compound & symmetry & case & theory & result \\
\hline
barium platinate & Cmcm & - & HSE & cell volume per atom 13.5 A^3/atom \\
C2BrNO & P-1 & at a pressure of 1.5 GPa & HSE06+D3 & theoretical min. direct gap 4.145 eV \\
Hf3Ir2Cu intermetallic & P4/mmm & - & optB86b-vdW & cell volume per atom 17.1 A^3/atom \\
Co2HfV intermetallic & P4/mmm & - & r²SCAN & magnetic moment 0.81 Bohr magnetons per atom \\
Nb6V intermetallic & C2/m & - & r²SCAN & DOS near EF (about ±0.2 eV) 1.505 states/eV per atom \\
Nb2Cr & I4/mcm & - & r2SCAN+SOC & DOS near EF (about ±0.2 eV) 1.173 states/eV per atom \\
VTiCN & R3m & - & SevenNet-0 (machine-learned potential) & cell volume per atom 9.4 A^3/atom \\
In2Bi2SO5 & P1 & - & r²SCAN & electron band mass 0.47 m₀ \\